DFT results

initially bare tetragonal SrTiO3(001), TiO2-ended, after replacing 7.4 O per nm² by S, reaction O(surface) + 1/2 S2(g) → S(surface) + 1/2 O2(g), cell area 1.21 nm² | HSE06//r2SCAN+rVV10 (remark: not checked against measurements; a rebuilt layer, which a real surface needn't reach) | average ΔE of reaction over the coverage range from zero to the present coverage 1.71 eV
4H-SiC(112̄0) with 3.7 Cl per nm² adsorbed onto the initially bare surface, reaction Cl(g) → Cl(surface), cell area 1.07 nm² | RPBE//r2SCAN+rVV10 (remark: r2SCAN+rVV10 missed its lab check on metals) | average ΔE of reaction over the coverage range from zero to the present coverage -3.11 eV
S/Ge(100), coverage 6.3 S nm⁻², adsorbed on the clean p(2×2) buckled-dimer reconstruction, reaction 1/2 S2(g) → S(surface), cell area 1.28 nm² | r2SCAN+rVV10 (remark: this method missed its lab check on metals; a rebuilt layer, which a real surface needn't reach) | average ΔE of reaction over the coverage range from zero to the present coverage -1.85 eV | mean differential reaction energy over the coverage step from 3.1 per nm² to this coverage -1.92 eV
O-modified Ir(111) (0.25 ML O in fcc threefold hollows, 2×2) with 11.8 F per nm² adsorbed, reaction F(g) → F(surface), cell area 1.02 nm² | RPBE//r2SCAN+rVV10 (remark: r2SCAN+rVV10 missed its lab check; a rebuilt layer, which a real surface needn't reach; r2SCAN+rVV10's magnetism here may be an artefact) | average ΔE of reaction over the coverage range from zero to the present coverage -2.80 eV
Ru(101̄0) + 2.2 F/nm² (adsorbed on the bare surface), reaction 1/2 F2(g) → F(surface), cell area 0.92 nm² | r2SCAN+rVV10 (remark: this method missed its lab check; not fully relaxed; r2SCAN+rVV10's magnetism here may be an artefact) | average ΔE of reaction over the coverage range from zero to the present coverage -3.57 eV | mean differential reaction energy over the coverage step from 1.1 per nm² to this coverage -3.57 eV